Simulation summary

compound	system	functional	remark	result
bare TiC(100) surface	ordered monolayer of the phosphonic acid C6H7O3P (R-PO(OH)2 → RPO3H* + ½ H2, R = phenyl), 3.06 × 10¹⁴ molecules/cm², 2 per cell	optB88-vdW on rev-vdW-DF2 geometries	this kind of calculation missed its lab check; such changes were mostly too negative; noisy by about 0.05 eV	change in work function on coating -0.37 eV
hydroxylated wurtzite ZnO(0001), with 5.6 bridging OH per nm²	ordered monolayer of the aminosilane C10H17NSi (O-H* + R-SiMe2(NMe2) → O-SiMe2R* + HNMe2, R = phenyl), 2.22 × 10¹⁴ molecules/cm², 2 per cell	BEEF-vdW on rev-vdW-DF2 geometries	this kind of calculation missed its lab check; the polar slab has an unscreened field; such changes were mostly too negative	change in work function on coating (the step in the vacuum level, with no band bending) 0.70 eV
bare Cu(110) substrate	ordered monolayer of the phosphonic acid C18H39O3P (R-PO(OH)2 → RPO3H* + ½ H2, R = octadecyl), 4.46 × 10¹⁴ molecules/cm², 2 per cell	r2SCAN+rVV10 on rev-vdW-DF2 geometries	this kind of calculation missed its lab check; such changes were mostly too negative; a thicker slab binds a little more weakly	change in work function on coating -0.44 eV
bare Pt(111) substrate	ordered monolayer of the phosphonic acid C4H11O3P (R-PO(OH)2 → RPO3* + H2, R = butyl), 3.75 × 10¹⁴ molecules/cm², 1 per cell	r2SCAN+rVV10 on rev-vdW-DF2 geometries	this kind of calculation missed its lab check; such changes were mostly too negative	change in work function on coating -1.33 eV
bare Ni(111) substrate	ordered monolayer of the phosphonic acid C18H39O3P (R-PO(OH)2 → RPO3H* + ½ H2, R = octadecyl), 4.81 × 10¹⁴ molecules/cm², 1 per cell	optB88-vdW on rev-vdW-DF2 geometries	this kind of calculation missed its lab check; such changes were mostly too negative; noisy by about 0.05 eV	change in work function on coating -1.35 eV
hydroxylated m-HfO2(-111) with 2.3 μ1-OH and 2.3 bridging OH per nm²	ordered monolayer of the aminosilane C16H37NSi (O-H* + R-SiMe2(NMe2) → O-SiMe2R* + HNMe2, R = dodecyl), 2.29 × 10¹⁴ molecules/cm², 1 per cell	r2SCAN+rVV10 on rev-vdW-DF2 geometries	this kind of calculation missed its lab check; such changes were mostly too negative	change in work function on coating (the step in the vacuum level, with no band bending) -0.37 eV
bare tetragonal SrTiO3(001), TiO2-ended	ordered monolayer of the sulfonic acid C12H26O3S (R-SO3H → RSO3* + H*, R = dodecyl, H* on a surface anion), 2.2 × 10¹⁴ molecules/cm², 2 per cell	optB88-vdW on rev-vdW-DF2 geometries	this kind of calculation missed its lab check; such changes were mostly too negative	change in work function on coating (the step in the vacuum level, with no band bending) 0.50 eV
bare Au(111) substrate	ordered monolayer of the sulfonic acid C10H5F17O3S (R-SO3H → RSO3* + ½ H2, R = 1H,1H,2H,2H-perfluorodecyl), 2.75 × 10¹⁴ molecules/cm², 1 per cell	optB88-vdW on rev-vdW-DF2 geometries	this kind of calculation missed its lab check; such changes were mostly too negative; noisy by about 0.05 eV; without the herringbone reconstruction	change in work function on coating 0.72 eV